With r²SCAN+rVV10, we obtain for the Sn-terminated CaSnO3 (010) (orthorhombic perovskite type)–Ru (0001) interface a separation between the metal and substrate slabs of 1.76 Å.
With r²SCAN+rVV10 with HSE06 band edges, we obtain for Pm-3m MgAg(110) on C2/c Y2SiO5(20-1) (remark: this method failed a lab check: a barrier's change between two metals on one substrate) a Schottky barrier to the conduction band of 1.76 eV and a Schottky barrier to the valence band of 4.80 eV.
With r²SCAN+rVV10, we obtain for Fm-3m Al(100) on I-42d CuPN2(110), fit 3 (remark: this method failed a lab check: work of separation) a W_sep of 2.07 J m-2.
Calculations on Ga2InN3 (space group Cmc21, #36) with HSE06 with spin-orbit coupling where it matters, over all directions yield an effective mass of electrons of 0.17 m₀.
Calculations on a KAgO (101)/WSe2 (0001) stack with r²SCAN+rVV10 yield a W_sep of 0.236 J m-2, a shortest nearest-neighbour distance across the interface of 3.10 Å and an interfacial dipole of -1.08 eV.
With r²SCAN+rVV10 with HSE06 band edges, we obtain for TlBiS2 (0001) deposited on BaCu2S2 (101) a valence band step from BaCu2S2 to TlBiS2 of -0.419 eV and a conduction band step from BaCu2S2 to TlBiS2 of -2.05 eV.
With r²SCAN+rVV10, we obtain for a Nb (111)/SrZn2P2 (0001) stack (remark: this method failed a lab check: work of separation) a W_sep of 2.73 J m-2.
With HSE06+SOC, we obtain for In0.9375Al0.0625As0.9375Sb0.0625/In0.6875Al0.3125As on GaSb(001) a conduction band step from In0.9375Al0.0625As0.9375Sb0.0625 to In0.6875Al0.3125As of 0.309 eV, a valence band step from In0.6875Al0.3125As to In0.9375Al0.0625As0.9375Sb0.0625 of 0.0965 eV, a theoretical bandgap of In0.9375Al0.0625As0.9375Sb0.0625 of 0.298 eV and a theoretical bandgap of In0.6875Al0.3125As of 0.704 eV.
Calculations on P42/mnm TiO2(100) on I-42d CuPN2(101) with r²SCAN+rVV10 yield a W_sep of 1.33 J m-2, a shortest nearest-neighbour distance across the interface of 1.82 Å and an interfacial dipole of 1.36 eV.
Calculations on an InVO4 (010)/CuInSe2 (101) stack with r²SCAN+rVV10 yield a W_sep of 0.925 J m-2, a shortest nearest-neighbour distance across the interface of 2.17 Å and an interfacial dipole of 1.31 eV.
With r²SCAN+rVV10 with HSE06 band edges, we obtain for RbNdS2 (0001) deposited on In2Ge2O7 (010) (remark: 4f levels left out) a valence band step from In2Ge2O7 to RbNdS2 of 2.52 eV and a conduction band step from In2Ge2O7 to RbNdS2 of 1.72 eV.
Calculations on In2La6C (space group Fm-3m, #225) with r2SCAN yield a modulus of rigidity of 26 GPa and a Young's modulus E of 65 GPa.
Calculations on an YNiBi (110)/SnO2 (100) stack with r²SCAN+rVV10 yield a W_sep of 1.81 J m-2, a shortest nearest-neighbour distance across the interface of 2.00 Å and an interfacial dipole of -2.05 eV.
Calculations on a Nb3Sn (111)/K (111) stack, fit 3 with r²SCAN+rVV10 yield a W_sep of 0.980 J m-2, a shortest nearest-neighbour distance across the interface of 3.43 Å and a CPD of 1.90 eV.
With r²SCAN+rVV10 with HSE06 band edges, we obtain for Fmmm Cs2P3(001) on P21/c TaON(111) a valence band step from TaON to Cs2P3 of 2.89 eV and a conduction band step from TaON to Cs2P3 of 1.20 eV.
Calculations on a La2O2Te (103)/CaBr2 (100) stack with r²SCAN+rVV10 yield a W_sep of 0.343 J m-2, a shortest nearest-neighbour distance across the interface of 3.11 Å and an interfacial dipole of -1.41 eV.
With r²SCAN+rVV10 with HSE06 band edges, we obtain for Fm-3m Cu(100) on R-3 La4Ti3O12(10-14) (remark: this method failed a lab check: a barrier's change between two metals on one substrate) a Schottky barrier to the conduction band of 0.741 eV and a Schottky barrier to the valence band of 3.75 eV.
Calculations on Ga2Ca2Se2S3 (space group Pbca, #61) with r2SCAN yield a magnetization M of 0.00 μ_B/atom.
With HSE06+SOC, we obtain for Cd0.25Zn0.75O/ZnO on ZnO(0001) (remark: this method failed a lab check: barrier for holes) a valence band step from ZnO to Cd0.25Zn0.75O of 0.0608 eV.
Calculations on Fm-3m CaS(100) on P-3m1 MgAl2C2(0001) with r²SCAN+rVV10 with HSE06 band edges yield a valence band step from MgAl2C2 to CaS of -2.11 eV and a conduction band step from MgAl2C2 to CaS of -1.24 eV.
With r²SCAN+rVV10, we obtain for an IrO2 (110)/PbClF (001) stack (remark: this method failed a lab check: work of separation) a W_sep of 0.851 J m-2.
Calculations on a Cu2S (102)/hexagonal CdS (10-10) stack with r²SCAN+rVV10 yield a W_sep of 0.725 J m-2, a shortest nearest-neighbour distance across the interface of 2.28 Å and an interfacial dipole of -0.0606 eV.
Calculations on the PtGa2/BeTe (001) metal-semiconductor junction with r2SCAN yield an interface energy per unit area of 0.740 J m-2.
With r²SCAN+rVV10, we obtain for a GaAs (110)/Mg3Sb2 (0001) stack a W_sep of 0.813 J m-2, a shortest nearest-neighbour distance across the interface of 2.57 Å and an interfacial dipole of 1.24 eV.
Calculations on a LaRu2 (111)/HfS2 (0001) stack with r²SCAN+rVV10 yield a shortest nearest-neighbour distance across the interface of 2.39 Å and an interfacial dipole of -2.31 eV.
Calculations on a Ni3S2 (10-11)/Mg3P2 (100) stack with r²SCAN+rVV10 (remark: this method failed a lab check: work of separation) yield a W_sep of 1.14 J m-2.
Calculations on Ge/Si0.21875Ge0.78125 on Si0.03Ge0.97(001) with HSE06+SOC yield a conduction band step from Ge to Si0.21875Ge0.78125 of -0.0307 eV, a valence band step from Si0.21875Ge0.78125 to Ge of 0.148 eV, a theoretical bandgap of Ge of 0.715 eV and a theoretical bandgap of Si0.21875Ge0.78125 of 0.832 eV.
With r²SCAN+rVV10 with HSE06 band edges, we obtain for KErS2 (10-11) deposited on CuGaS2 (110) (remark: 4f levels left out) a valence band step from CuGaS2 to KErS2 of -0.443 eV and a conduction band step from CuGaS2 to KErS2 of 0.572 eV.
Calculations on the Yb/Si (111) metal-semiconductor junction with r²SCAN with HSE06 band edges yield a Schottky barrier to the conduction band of 0.327 eV and a Schottky barrier to the valence band of 0.792 eV. When Yb on Si is measured, the Schottky barrier for holes is 0.64 eV ((100) face, p-type, polycrystalline contact, I-V).
Calculations on an Ir (111)/BaTe (100) stack with r²SCAN+rVV10 yield a shortest nearest-neighbour distance across the interface of 2.73 Å and an interfacial dipole of 2.53 eV.
Calculations on GaFeTa4 (space group P4/mcc, #124) with r2SCAN yield an atomic volume of 16.4 Å^3/atom.
Calculations on a hexagonal GaN (0001)A/Ar (111) stack, fit 2 with r²SCAN+rVV10 yield a W_sep of 0.211 J m-2, a shortest nearest-neighbour distance across the interface of 3.03 Å and an interfacial dipole of 0.674 eV.